DFT results

trigonal Ba1 Ca2 N2 (P-3m1); diffusion Monte Carlo on cohesion (with LDA's fixed nodes, against r2SCAN+rVV10); change in cohesive energy on going from DFT to diffusion QMC -0.30 eV atom⁻¹
orthorhombic C3 Nb2 Ti1 (Immm); DFT-r2SCAN; theoretical density 6.85 g/cm³; ΔE vs. competing phases -5 meV/atom; cohesion energy 7.52 eV atom⁻¹; electronic DOS g(E_F) 0.32 per eV per atom
KO2 (Immm); DFT-r2SCAN; formation enthalpy -0.95 eV atom⁻¹; vs observed: KO2 (I4/mmm): formation enthalpy = -284.9 kJ/mol, or -0.9843 eV/atom (298.15 K)
trigonal Co2 Fe7 (P-3m1); DFT-r2SCAN; B_0 195 GPa